Q: What does DFT-PBEsol give for Hf$_{0.5}$Zr$_{0.5}$O$_2$:Mn (Pca2₁, 9.38% cation-site substitution, 4.69% of O sites vacant for charge balance) (stress-free, one quasi-random Zr15Hf14Mn3O61 cell, single domain, axis 1 the long one and 3 along the polarization as counted from fluorite) (remark: not checked against measurements)?
A: The piezoelectric coefficient d$_{33}$ is -2.4 pm/V, the piezoelectric coefficient d$_{31}$ is 1.8 pm/V, the piezoelectric coefficient d$_{32}$ is -3.0 pm/V, the piezoelectric coefficient d$_{15}$ is 1.9 pm/V, the piezoelectric coefficient d$_{24}$ is 14.8 pm/V and the substrate-clamped piezoelectric response d33,f along c is -2.95 pm/V.

Q: What does hybrid DFT (HSE06) give for wurtzite AlN with Sc on 20.8% of the cation sites (stress-free, one quasi-random Al38Sc10N48 cell, single domain)?
A: The piezoelectric coefficient d$_{33}$ is 11.9 pm/V, the piezoelectric coefficient d$_{31}$ is -4.5 pm/V, the piezoelectric coefficient d$_{15}$ is -2.6 pm/V and the substrate-clamped piezoelectric response d33,f along c is 7.69 pm/V.

Task: estimate the r2SCAN+rVV10 result for Sc-doped polar orthorhombic (Pca2_1) ZrO$_2$ with Sc on 6.25% of cation sites, compensating vacancies on 1.56% and uncompensated vacancies on 1.56% of the O sites (stress-free, one quasi-random Zr30Sc2O62 cell, single domain, axis 1 the long one and 3 along the polarization as counted from fluorite) (remark: not checked against measurements).
Answer: piezoelectric coefficient d$_{33}$ -3.0 pm/V, piezoelectric coefficient d$_{31}$ -1.3 pm/V, piezoelectric coefficient d$_{32}$ -2.8 pm/V, piezoelectric coefficient d$_{15}$ -2.0 pm/V, piezoelectric coefficient d$_{24}$ 9.6 pm/V and substrate-clamped piezoelectric response d33,f along c -4.35 pm/V

Task: estimate the DFT (LDA) result for polar orthorhombic (Pca21) ZrO2 with Sn on 6.25% of the cation sites and uncompensated vacancies on 3.12% of the O sites (stress-free, one quasi-random Zr30Sn2O62 cell, single domain, axis 1 the long one and 3 along the polarization as counted from fluorite) (remark: not checked against measurements).
Answer: piezoelectric coefficient d$_{33}$ -2.7 pm/V, piezoelectric coefficient d$_{31}$ -1.2 pm/V, piezoelectric coefficient d$_{32}$ -4.3 pm/V, piezoelectric coefficient d$_{15}$ -2.8 pm/V, piezoelectric coefficient d$_{24}$ 9.4 pm/V and substrate-clamped piezoelectric response d33,f along c -4.56 pm/V

Task: estimate the DFT (r2SCAN) result for polar o-ZrO$_2$ with 12.5% of the cations replaced by Ti (stress-free, one quasi-random Zr28Ti4O64 cell, single domain, axis 1 the long one and 3 along the polarization as counted from fluorite) (remark: not checked against measurements; uncertain, as one strain is very soft).
Answer: piezoelectric coefficient d$_{33}$ -4.1 pm/V, piezoelectric coefficient d$_{31}$ -22.1 pm/V, piezoelectric coefficient d$_{32}$ -4.2 pm/V, piezoelectric coefficient d$_{15}$ -11.4 pm/V and piezoelectric coefficient d$_{24}$ 9.9 pm/V

Task: estimate the hybrid DFT (HSE06) result for wurtzite-structure GaN with 12.5% cation-site occupancy by hafnium and 4.17% charge-compensating metal-site vacancies (stress-free, one quasi-random Ga40Hf6N48 cell, single domain) (remark: the same calculation in r2SCAN+rVV10 missed its lab check).
Answer: piezoelectric coefficient d$_{33}$ 6.3 pm/V, piezoelectric coefficient d$_{31}$ -2.2 pm/V, piezoelectric coefficient d$_{15}$ -2.8 pm/V and substrate-clamped piezoelectric response d33,f along c 4.79 pm/V

Q: What does hybrid DFT (HSE06) give for ZrO$_2$:Cr (Pca2₁, 12.5% cation-site substitution, 3.12% of O sites vacant for charge balance) (stress-free, one quasi-random Zr28Cr4O62 cell, single domain, axis 1 the long one and 3 along the polarization as counted from fluorite) (remark: not checked against measurements)?
A: The piezoelectric coefficient d$_{33}$ is -1.5 pm/V, the piezoelectric coefficient d$_{31}$ is -2.2 pm/V, the piezoelectric coefficient d$_{32}$ is -2.3 pm/V, the piezoelectric coefficient d$_{15}$ is -2.2 pm/V, the piezoelectric coefficient d$_{24}$ is 7.9 pm/V and the substrate-clamped piezoelectric response d33,f along c is -2.82 pm/V.

Q: What does r2SCAN+rVV10 give for HfO$_2$:Ba (Pca2₁, 6.25% cation-site substitution, 3.12% of O sites vacant for charge balance) (stress-free, one quasi-random Hf30Ba2O62 cell, single domain, axis 1 the long one and 3 along the polarization as counted from fluorite) (remark: not checked against measurements)?
A: The piezoelectric coefficient d$_{33}$ is -2.4 pm/V, the piezoelectric coefficient d$_{31}$ is -2.4 pm/V, the piezoelectric coefficient d$_{32}$ is -3.7 pm/V, the piezoelectric coefficient d$_{15}$ is -3.9 pm/V, the piezoelectric coefficient d$_{24}$ is 4.6 pm/V and the substrate-clamped piezoelectric response d33,f along c is -4.29 pm/V.

Q: What does DFT (LDA) give for wz-GaN:Li,Ta with 12.5% Li and 12.5% Ta as percentages of all cation sites (stress-free, one quasi-random Ga36Li6Ta6N48 cell, single domain) (remark: the same calculation in r2SCAN+rVV10 missed its lab check; the gap is narrow, which makes responses unsure; functionals disagree widely)?
A: The piezoelectric coefficient d$_{33}$ is 1.1 pm/V and the substrate-clamped piezoelectric response d33,f along c is -0.35 pm/V.

Q: What does hybrid DFT (HSE06) give for polar o-HfO$_2$ with 12.5% of the cations replaced by Ti (stress-free, one quasi-random Hf28Ti4O64 cell, single domain, axis 1 the long one and 3 along the polarization as counted from fluorite) (remark: not checked against measurements; functionals disagree widely)?
A: The piezoelectric coefficient d$_{33}$ is -4.9 pm/V and the substrate-clamped piezoelectric response d33,f along c is -6.94 pm/V.

Q: What does DFT (LDA) give for polar orthorhombic (Pca21) HfO2 with N on 6.25% of the anion sites and compensating vacancies on 3.12% of the O sites (stress-free, Hf32O58N4 cell, single domain, axis 1 the long one and 3 along the polarization as counted from fluorite) (remark: not checked against measurements)?
A: The piezoelectric coefficient d$_{33}$ is -0.4 pm/V, the piezoelectric coefficient d$_{31}$ is 2.5 pm/V, the piezoelectric coefficient d$_{32}$ is -2.6 pm/V, the piezoelectric coefficient d$_{15}$ is 0.2 pm/V, the piezoelectric coefficient d$_{24}$ is 14.9 pm/V and the substrate-clamped piezoelectric response d33,f along c is -0.54 pm/V.

Task: estimate the DFT (LDA) result for polar orthorhombic (Pca21) Hf0.5Zr0.5O2 with La on 6.25% of the cation sites, Sc on 6.25% of the cation sites and compensating vacancies on 3.12% of the O sites (stress-free, one quasi-random Hf14Zr14La2Sc2O62 cell, single domain, axis 1 the long one and 3 along the polarization as counted from fluorite) (remark: not checked against measurements; the polar phase is strongly distorted).
Answer: piezoelectric coefficient d$_{33}$ -0.8 pm/V, piezoelectric coefficient d$_{31}$ 4.4 pm/V, piezoelectric coefficient d$_{32}$ -2.6 pm/V, piezoelectric coefficient d$_{15}$ 6.3 pm/V, piezoelectric coefficient d$_{24}$ 13.5 pm/V and substrate-clamped piezoelectric response d33,f along c -0.41 pm/V

Q: What does r2SCAN+rVV10 give for wz-Al$_{0.67}$Sc$_{0.33}$N:Mg,Hf with 4.17% Mg and 4.17% Hf as percentages of all cation sites (stress-free, one quasi-random Al28Sc16Hf2Mg2N48 cell, single domain) (remark: this method missed its lab check)?
A: The piezoelectric coefficient d$_{33}$ is 30.3 pm/V, the piezoelectric coefficient d$_{31}$ is -10.8 pm/V, the piezoelectric coefficient d$_{15}$ is -2.3 pm/V and the substrate-clamped piezoelectric response d33,f along c is 14.58 pm/V.

Q: What does DFT (r2SCAN) give for Mg-doped polar orthorhombic (Pca2_1) Hf$_{0.5}$Zr$_{0.5}$O$_2$ with Mg on 3.12% of cation sites, compensating vacancies on 1.56% and uncompensated vacancies on 3.12% of the O sites (stress-free, one quasi-random Zr16Hf15MgO61 cell, single domain, axis 1 the long one and 3 along the polarization as counted from fluorite) (remark: not checked against measurements)?
A: The piezoelectric coefficient d$_{33}$ is -2.0 pm/V, the piezoelectric coefficient d$_{31}$ is -1.9 pm/V, the piezoelectric coefficient d$_{32}$ is -1.9 pm/V, the piezoelectric coefficient d$_{15}$ is -0.5 pm/V, the piezoelectric coefficient d$_{24}$ is 12.1 pm/V and the substrate-clamped piezoelectric response d33,f along c is -3.07 pm/V.

Task: estimate the DFT (LDA) result for wurtzite-type GaN with boron substituted on 16.7% of the cation sites (stress-free, one quasi-random Ga40B8N48 cell, single domain) (remark: the same calculation in r2SCAN+rVV10 missed its lab check; functionals disagree widely).
Answer: piezoelectric coefficient d$_{33}$ -4.0 pm/V and substrate-clamped piezoelectric response d33,f along c -3.72 pm/V

Q: What does DFT (r2SCAN) give for HfO$_2$:Sr (Pca2₁, 3.12% cation-site substitution, 1.56% of O sites vacant for charge balance) (stress-free, one quasi-random Hf31SrO63 cell, single domain, axis 1 the long one and 3 along the polarization as counted from fluorite) (remark: not checked against measurements)?
A: The piezoelectric coefficient d$_{33}$ is -1.6 pm/V, the piezoelectric coefficient d$_{31}$ is -3.5 pm/V, the piezoelectric coefficient d$_{32}$ is -2.3 pm/V, the piezoelectric coefficient d$_{15}$ is -3.6 pm/V, the piezoelectric coefficient d$_{24}$ is 5.8 pm/V and the substrate-clamped piezoelectric response d33,f along c is -3.25 pm/V.

Q: What does DFT (r2SCAN) give for Hf$_{0.5}$Zr$_{0.5}$O$_2$:Sc (Pca2₁, 6.25% cation-site substitution, 1.56% of O sites vacant for charge balance) (stress-free, one quasi-random Hf15Zr15Sc2O63 cell, single domain, axis 1 the long one and 3 along the polarization as counted from fluorite) (remark: not checked against measurements)?
A: The piezoelectric coefficient d$_{33}$ is -1.4 pm/V, the piezoelectric coefficient d$_{31}$ is -3.1 pm/V, the piezoelectric coefficient d$_{32}$ is -2.3 pm/V, the piezoelectric coefficient d$_{15}$ is -3.0 pm/V, the piezoelectric coefficient d$_{24}$ is 7.8 pm/V and the substrate-clamped piezoelectric response d33,f along c is -2.98 pm/V.

Task: estimate the hybrid DFT (HSE06) result for wurtzite Al$_{0.67}$Sc$_{0.33}$N with Zn on 4.17% of the cation sites and O on 4.17% of the anion sites (stress-free, one quasi-random Al30Sc16Zn2N46O2 cell, single domain) (remark: the same calculation in r2SCAN+rVV10 missed its lab check).
Answer: piezoelectric coefficient d$_{33}$ 29.5 pm/V, piezoelectric coefficient d$_{31}$ -10.0 pm/V, piezoelectric coefficient d$_{15}$ -2.1 pm/V and substrate-clamped piezoelectric response d33,f along c 15.51 pm/V

Task: estimate the DFT-PBEsol result for polar orthorhombic (Pca21) HfO2 with Ba on 6.25% of the cation sites and Mo on 6.25% of the cation sites (stress-free, one quasi-random Hf28Ba2Mo2O64 cell, single domain, axis 1 the long one and 3 along the polarization as counted from fluorite) (remark: not checked against measurements; uncertain, as one strain is very soft).
Answer: piezoelectric coefficient d$_{33}$ -3.4 pm/V, piezoelectric coefficient d$_{31}$ -10.9 pm/V, piezoelectric coefficient d$_{32}$ -0.4 pm/V, piezoelectric coefficient d$_{15}$ -4.0 pm/V and piezoelectric coefficient d$_{24}$ 9.6 pm/V

Q: What does DFT-PBEsol give for wz-AlN:Zn,Si with 25% Zn and 25% Si as percentages of all cation sites (stress-free, one quasi-random Al24Zn12Si12N48 cell, single domain) (remark: the same calculation in r2SCAN+rVV10 missed its lab check)?
A: The piezoelectric coefficient d$_{33}$ is 4.2 pm/V, the piezoelectric coefficient d$_{31}$ is -1.9 pm/V, the piezoelectric coefficient d$_{15}$ is -3.4 pm/V and the substrate-clamped piezoelectric response d33,f along c is 3.07 pm/V.

Q: What does DFT (LDA) give for wz-GaN:Sr,Si with 4.17% Sr and 4.17% Si as percentages of all cation sites (stress-free, one quasi-random Ga44Sr2Si2N48 cell, single domain) (remark: the same calculation in r2SCAN+rVV10 missed its lab check)?
A: The piezoelectric coefficient d$_{33}$ is 3.0 pm/V, the piezoelectric coefficient d$_{31}$ is -1.6 pm/V, the piezoelectric coefficient d$_{15}$ is -4.0 pm/V and the substrate-clamped piezoelectric response d33,f along c is 2.12 pm/V.

Task: estimate the DFT (LDA) result for wurtzite-type Ga$_{0.75}$Sc$_{0.25}$N with yttrium substituted on 8.33% of the cation sites (stress-free, one quasi-random Ga32Sc12Y4N48 cell, single domain) (remark: the same calculation in r2SCAN+rVV10 missed its lab check).
Answer: piezoelectric coefficient d$_{33}$ 16.4 pm/V, piezoelectric coefficient d$_{31}$ -6.3 pm/V, piezoelectric coefficient d$_{15}$ -4.3 pm/V and substrate-clamped piezoelectric response d33,f along c 9.32 pm/V

Task: estimate the hybrid DFT (HSE06) result for polar orthorhombic (Pca21) Hf$_{0.5}$Zr$_{0.5}$O$_2$ with Ge on 6.25% of the cation sites and Ti on 6.25% of the cation sites (stress-free, one quasi-random Hf14Zr14Ge2Ti2O64 cell, single domain, axis 1 the long one and 3 along the polarization as counted from fluorite) (remark: not checked against measurements; the polar phase is strongly distorted; uncertain, as one strain is very soft; functionals disagree widely).
Answer: piezoelectric coefficient d$_{33}$ -13.2 pm/V

Task: estimate the DFT (r2SCAN) result for wz-GaN:Mg,Hf with 25% Mg and 25% Hf as percentages of all cation sites (stress-free, one quasi-random Ga24Mg12Hf12N48 cell, single domain) (remark: the same calculation in r2SCAN+rVV10 missed its lab check).
Answer: piezoelectric coefficient d$_{33}$ 22.5 pm/V, piezoelectric coefficient d$_{31}$ -7.8 pm/V, piezoelectric coefficient d$_{15}$ -3.0 pm/V and substrate-clamped piezoelectric response d33,f along c 12.84 pm/V

Q: What does DFT (r2SCAN) give for polar orthorhombic (Pca21) Hf$_{0.5}$Zr$_{0.5}$O$_2$ with Al on 6.25% of the cation sites and Ta on 6.25% of the cation sites (stress-free, one quasi-random Hf14Zr14Al2Ta2O64 cell, single domain, axis 1 the long one and 3 along the polarization as counted from fluorite) (remark: not checked against measurements)?
A: The piezoelectric coefficient d$_{33}$ is -2.1 pm/V, the piezoelectric coefficient d$_{31}$ is -8.5 pm/V, the piezoelectric coefficient d$_{32}$ is -1.8 pm/V, the piezoelectric coefficient d$_{15}$ is -7.5 pm/V, the piezoelectric coefficient d$_{24}$ is 8.9 pm/V and the substrate-clamped piezoelectric response d33,f along c is -4.38 pm/V.

Q: What does DFT (LDA) give for polar orthorhombic (Pca21) Hf0.5Zr0.5O2 with Ta on 6.25% of the cation sites and N on 3.12% of the anion sites (stress-free, one quasi-random Hf15Zr15Ta2O62N2 cell, single domain, axis 1 the long one and 3 along the polarization as counted from fluorite) (remark: not checked against measurements)?
A: The piezoelectric coefficient d$_{33}$ is -2.4 pm/V, the piezoelectric coefficient d$_{31}$ is -1.5 pm/V, the piezoelectric coefficient d$_{32}$ is -2.2 pm/V, the piezoelectric coefficient d$_{15}$ is -2.3 pm/V, the piezoelectric coefficient d$_{24}$ is 8.3 pm/V and the substrate-clamped piezoelectric response d33,f along c is -3.71 pm/V.

Task: estimate the DFT (LDA) result for polar orthorhombic (Pca21) Hf0.5Zr0.5O2 with La on 6.25% of the cation sites and P on 6.25% of the cation sites (stress-free, one quasi-random Hf14Zr14La2P2O64 cell, single domain, axis 1 the long one and 3 along the polarization as counted from fluorite) (remark: not checked against measurements; the polar phase is strongly distorted; a more distorted form of the stress-free polar phase is lower; uncertain, as one strain is very soft; functionals disagree widely).
Answer: piezoelectric coefficient d$_{33}$ -4.0 pm/V

Q: What does DFT (LDA) give for wurtzite Al0.83Sc0.17N with Ga on 16.7% of the cation sites (stress-free, one quasi-random Al32Sc8Ga8N48 cell, single domain) (remark: the same calculation in r2SCAN+rVV10 missed its lab check)?
A: The piezoelectric coefficient d$_{33}$ is 10.4 pm/V, the piezoelectric coefficient d$_{31}$ is -4.2 pm/V, the piezoelectric coefficient d$_{15}$ is -3.4 pm/V and the substrate-clamped piezoelectric response d33,f along c is 6.68 pm/V.

Q: What does DFT (r2SCAN) give for wurtzite-structure Zn$_{0.67}$Mg$_{0.33}$O with 4.17% cation-site occupancy by scandium and 2.08% charge-compensating metal-site vacancies (stress-free, one quasi-random Zn29Mg16Sc2O48 cell, single domain) (remark: the same calculation in r2SCAN+rVV10 missed its lab check; functionals disagree widely)?
A: The piezoelectric coefficient d$_{33}$ is 24.7 pm/V and the substrate-clamped piezoelectric response d33,f along c is 12.57 pm/V.

Q: What does r2SCAN+rVV10 give for hexagonal wurtzite AlN with 2.08% anion-site P doping (stress-free, Al48PN47 cell, single domain) (remark: this method missed its lab check)?
A: The piezoelectric coefficient d$_{33}$ is 5.2 pm/V, the piezoelectric coefficient d$_{31}$ is -2.1 pm/V, the piezoelectric coefficient d$_{15}$ is -2.6 pm/V and the substrate-clamped piezoelectric response d33,f along c is 4.01 pm/V.

Task: estimate the DFT (r2SCAN) result for Al-doped ferroelectric HfO$_2$ (Pca21, 6.25% cation substitution, 1.56% of O sites vacant for charge compensation) with dopants filling adjacent (001) cation planes one after another (stress-free, Hf30Al2O63 cell, single domain, axis 1 the long one and 3 along the polarization as counted from fluorite) (remark: not checked against measurements).
Answer: piezoelectric coefficient d$_{33}$ -2.5 pm/V, piezoelectric coefficient d$_{31}$ -7.7 pm/V, piezoelectric coefficient d$_{32}$ -0.5 pm/V, piezoelectric coefficient d$_{15}$ -8.1 pm/V, piezoelectric coefficient d$_{24}$ 6.0 pm/V and substrate-clamped piezoelectric response d33,f along c -4.15 pm/V

Task: estimate the hybrid DFT (HSE06) result for wurtzite Al0.75Sc0.25N with Ge on 12.5% of the cation sites and compensating vacancies on 4.17% of the cation sites (stress-free, one quasi-random Al28Sc12Ge6N48 cell, single domain) (remark: the same calculation in r2SCAN+rVV10 missed its lab check).
Answer: piezoelectric coefficient d$_{33}$ 13.2 pm/V, piezoelectric coefficient d$_{31}$ -4.3 pm/V, piezoelectric coefficient d$_{15}$ -2.7 pm/V and substrate-clamped piezoelectric response d33,f along c 9.36 pm/V